[DFT (PBEsol)] monoclinic As2Nb3P2Ta (Cm, No. 8), +2.25% biaxial strain in the (010) plane, other dimensions held: average nearest-neighbour interatomic distance = 2.580 Å, minimum first-shell distance around Nb = 2.560 Å, longest Nb bond length in the first coordination shell = 2.630 Å